First-principles data

With DFT-PBEsol, we obtain for Sr2AuP [R-3m] an energy of formation of -0.83 eV per atom. Calculations on IrPd3 [Pm-3m] with SevenNet-0 (machine-learned potential) yield an energy of formation of 0.15 eV per atom. Calculations on Ga4AsSb3 [Pmm2] with OFR2 yield an energy of formation of -0.22 eV per atom. Calculations on V2RhC [R3m] with DFT (r2SCAN) yield an energy of formation of -0.56 eV per atom.